DFT results

We ran PBEsol on SnSi3O8 [Cmmm] (+2.4% uniaxial strain along [100]) and found that its lowest optical phonon frequency at Γ (imaginary shown as negative) is 183.9 cm^-1, its mean clamped-ion dielectric constant is 3.765 and its long-wavelength index of refraction (isotropic average) is 1.940.
When AgAlO2 [P3m1] (on the lattice of AgGaO2) is calculated with MACE-MPA-0 (machine-learned potential), the lowest optical phonon frequency at Γ (imaginary shown as negative) is 60.69 cm^-1.
We ran rev-vdW-DF2 on tetragonal TiZnCu2S4 [I-42m, No. 121] and found that its mean atomic volume is 19.0 Å³ per atom.
When trigonal W2S3Se [P3m1, No. 156] is calculated with GFN1-xTB (tight binding), the mean atomic volume is 17.4 Å³ per atom.
When tetragonal ZnSr2N2 [I4/mmm, No. 139] (-1% biaxial strain in the (001) plane) is calculated with PBEsol (remark: without LO-TO splitting), the maximum zone-center phonon frequency (no LO-TO splitting) is 659 cm^-1.
We ran SevenNet-0 (machine-learned potential) on cubic TlCe3 [Pm-3m, No. 221] (+3% biaxial strain in the (001) plane) and found that its energy relative to the unstrained structure is 6.420 meV per atom and its half-trace of the in-plane stress tensor (compression negative) is 0.881 GPa.
We ran PBEsol on rhombohedral TiCrCN [R3m, No. 160] (-2% biaxial strain in the (0001) plane) (remark: not the ground state) and found that its computed Eg is 0.00 eV.
We ran SevenNet-l3i5 (machine-learned potential) on orthorhombic TiHfPb2O6 [Pmm2, No. 25] (remark: without LO-TO splitting) and found that its maximum zone-center phonon frequency (no LO-TO splitting) is 688 cm^-1.
We ran HSEsol on SrCaTi2O6 [I-42m] and found that its computed lowest direct bandgap is 3.641 eV.
When KHgCl3 [Pm-3m] is calculated with WC, the mean density of states in a window of roughly ±0.2 eV centred on EF is 0.093 states/eV per atom.
We ran SevenNet-0+D3(BJ) (machine-learned potential) on hexagonal WS2 (tungsten disulphide) [P6_3/mmc, No. 194] (+4.5% biaxial strain in the (0001) plane, other dimensions held) and found that its energy relative to the unstrained structure is 57.27 meV per atom and its half-trace of the in-plane stress tensor (compression negative) is 10.75 GPa.
We ran optB88-vdW on Mg3ZnSe4 [P4/mmm] and found that its mean atomic volume is 20.6 Å³ per atom.
When monoclinic NbMn2LaO6 [Pc, No. 7] is calculated with r²SCAN, the maximum atom-resolved spin moment is 4.550 μ_B.
When rhombohedral V6TaN7 [R-3, No. 148] is calculated with MACE-MPA-0 (machine-learned potential), the formation energy is -1.03 eV atom⁻¹.
When monoclinic ZnCdO2 [Cm, No. 8] (started as Cm (form 1)) is calculated with r²SCAN, the unit-cell parameter a is 11.00 angstrom, the b-axis lattice constant is 6.835 angstrom, the lattice constant c is 8.101 angstrom, the theoretical density is 6.215 g/cm^3, the nearest-neighbor distance averaged over all atoms is 2.038 angstrom and the β (conventional cell) is 132.6 degrees.
When beta1-AlCu3 [Fm-3m, No. 225] is calculated with EAM (force field), the mean atomic volume is 13.2 Å³ per atom.